Calculated properties

According to r2SCAN+D3(BJ), InGaSe2I2 [Cm] has a lowest q = 0 optical phonon frequency ν_opt (minus sign if imaginary) of 28.00 cm⁻¹.
At the PBEsol level, indium monobismuthide [P4/nmm] (biaxially strained by +1.6% in the (001) plane) shows a lowest q = 0 optical phonon frequency ν_opt (minus sign if imaginary) of 37.37 cm⁻¹.